Calculated properties

rhombohedral BaTiO3 (space group R3m), Ge on Ti's site by r2SCAN (remark: this charge state isn't settled) => shortest Ge–O separation, defect charge -2 2.10 Å, germanium displacement from the lattice site in the -2 charge state 0.14 Å
tetragonal PbTiO3, germanium substituting for titanium by HSE06 (remark: this charge state isn't settled) => shortest Ge–O separation, defect charge 0 1.75 Å, germanium displacement from the lattice site in the 0 charge state 0.03 Å, shortest Ge–O separation, defect charge -2 1.88 Å, germanium displacement from the lattice site in the -2 charge state 0.19 Å